Simulation summary

We ran MGGAC on monoclinic Cu2SiTe3 (space group Cm, monoclinic) and found that its density of states within about 0.4 eV of the Fermi level is 0.261 states/eV per atom.
When half-Heusler TiPdGe is calculated with HSE06, the theoretical band gap is 0.99 eV.
We ran r2SCAN on Ge4SSe3 (space group Cmmm) and found that its lattice constant a is 7.872 Å, its lattice constant b is 11.12 Å, its lattice constant c is 3.932 Å, its density is 5.399 g/cm³ and its mean distance to the nearest neighbour is 2.762 Å.
We ran PBEsol on cubic Hg3SnS4 (space group Pm-3m, cubic) and found that its bulk modulus is 77 GPa.
When rhombohedral Ag3SO3F3 (space group R3, rhombohedral) is calculated with GW (G0W0 from r2SCAN), the theoretical smallest direct gap is 2.286 eV.
We ran HSE06 on rhombohedral ordered Ba3Mo0.5W0.5O6 (space group R-3, rhombohedral) and found that its theoretical smallest direct gap is 4.032 eV.
We ran MGGAC on tetragonal YCo2Ge2 (space group I4/mmm, tetragonal) and found that its density of states within about 0.2 eV of the Fermi level is 0.420 states/eV per atom.
We ran PBEsol on ZrVO4 (space group P2/c) (spins ferromagnetic) and found that its volume is 10.3 Å³ per atom.
We ran rev-vdW-DF2 on triclinic Hf3PtSe8 (space group P1, triclinic) (P1 order) (remark: doubtful: a label or description may not fit the structure that was computed) and found that its energy relative to the C2/m order is 21.88 meV/atom.
When orthorhombic Zr3Ga3Al2 (space group Pmmm, orthorhombic) (+0.75% biaxial strain in the (100) plane) is calculated with HSE06, the volume is 18.3 Å³ per atom.
We ran optPBE-vdW on orthorhombic SrMnIrAs2 (space group F222, orthorhombic) (-0.8% uniaxial strain along [001]) and found that its net moment is 0.00 μB per atom.
When NdPd2Sn2 (space group I4/mmm) (-1% uniaxial strain along [100]) is calculated with HSEsol, the largest spin moment on one atom is 3.094 μB.
When Sr2FeAsO6 (space group I4/m) (spins ferromagnetic) is calculated with evGW@r2SCAN, the theoretical band gap is 4.37 eV.
When tetragonal Fe5CoPd2Ni2 (space group P4/mmm, tetragonal) (+2% biaxial strain in the (001) plane) is calculated with HSE06 (remark: doubtful: it relaxed to a cell whose proportions differ from the given one's by over 8%), the volume is 13.1 Å³ per atom.
When cubic CdHfF6 (space group Fm-3m, cubic) is calculated with PBEsol, the theoretical band gap is 5.81 eV.
We ran LDA on rhombohedral TiSn2Te6 (space group R-3, rhombohedral) (R-3 order with 33% unlike pairs) (remark: doubtful: it includes the strain energy of another functional's geometry) and found that its energy relative to the R-3 order with 67% unlike pairs is -0.608 meV/atom.
We ran LDA on BaSrTl4S4 (space group P2/m) and found that its volume is 28.2 Å³ per atom.
When Rh (space group Im-3m) is calculated with PBEsol+DMFT, the largest lasting moment of a d shell in the paramagnet is 0.297 μB, the largest instantaneous moment of a d shell is 1.337 μB and the mass enhancement of the quasiparticles is 1.407.
We ran PBEsol on tetragonal NbWAu8 (space group P4/m, tetragonal) (on the lattice of NbWPd8) and found that its density of states within about 0.2 eV of the Fermi level is 0.888 states/eV per atom.
When tetragonal SrTiO3 (+1.5% biaxial strain in the (110) plane, other dimensions held) is calculated with r2SCAN, the energy relative to the unstrained cell is 6.752 meV/atom and the mean in-plane stress, positive in tension is 6.255 GPa.
We ran MACE-MPA-0 (machine-learned potential) on monoclinic Cu2HgO3 (space group C2/m, monoclinic) and found that its lowest optical phonon at the zone centre (negative if imaginary) is -110.3 cm⁻¹.
When tetragonal PtVGeSi (space group P4mm, tetragonal) is calculated with r2SCAN, the theoretical band gap is 0.00 eV.
We ran PET-OMAD-S (machine-learned potential) on orthorhombic ordered Ge0.5Sn0.5S0.25Te0.75 (space group Pmmm, orthorhombic) (remark: without LO-TO splitting) and found that its top optical phonon is 163 cm⁻¹.
When cubic Cs3SO4Br (space group P-43m, cubic) is calculated with HSE06, the volume is 31.2 Å³ per atom.